Ta2NiH2 (I4/mmm), element: H by a learned potential, harmonic, on a structure that the potential relaxed and DFT didn't => wavenumber of the lowest-lying q = 0 optical phonon computed with an ML potential (negative for an unstable mode) 101 cm^-1, MLIP highest zone-center phonon frequency without the non-analytical correction 1379 cm^-1, lowest cell-doubling zone-boundary phonon frequency (MLIP, imaginary modes shown as negative) -48 cm^-1, imaginary soft-mode frequency from an ML potential (most negative value, 0 if none) -64 cm^-1, phonon ω_max (MLIP) 1388 cm^-1
ordered Te2I0.5Br0.5 (C2/m) by rev-vdW-DF2 => calculated band gap 0.0 eV
LaGe5 (Immm) by r²SCAN => E_form -0.3 eV per atom
LuN6 (P6_3/m) by r²SCAN => E_form -0.2 eV per atom
Pt5La (P6/mmm) by r²SCAN => E_form -0.8 eV per atom
Hg2AgTe2I (Cmc2_1) by r2SCAN with spin-orbit coupling => r²SCAN conduction-band-edge Rashba constant 0.34 eV Å, r²SCAN single-axis weight of the spin polarisation at the bottom of the conduction band 58 %, overall single-axis fraction of the CBM spin texture (r2SCAN) 58 %, valence-band-edge valley splitting calculated with r²SCAN 0.000 meV
Ti2TaN3 (Immm) by PBEsol, Reuss's bound at 300 K => PBEsol-calculated K_Reuss at room temperature 302.4 GPa
Cd2LiBrCl4 (R3m) by r2SCAN+D4 (remark: without LO-TO splitting) => top zone-centre optical mode 451 cm^-1
Nb2PTe2 (R-3m), wavelength: 633, thickness: 10 by r2SCAN+rVV10, from the optical spectrum => free-carrier plasma frequency ω_p 3.46 eV
RhRb3H6 (Fm-3m) by HSE => calculated E_g (direct) 4.56 eV
W2ScC (I4/mmm) by r2SCANh => calculated band gap 0.0 eV
Tc2SrSi2 (I4/mmm) by r²SCAN => ρ_calc 6.06 g/cm3, cohesive energy (E_coh) 5.16 eV per atom, DOS at E_F 0.511 per eV per atom